DFT results

Within PBE+D3(BJ), Sn$_{3}$V$_{2}$S$_{8}$Se$_{2}$ (P3m1, #156) is found to have an electronic DOS in a window of about ±0.4 eV centered on the Fermi energy of 0.426 states/eV per atom, a spin polarization P close to the Fermi level of 71.68 % and a maximum site-projected spin moment of 1.230 Bohr magnetons.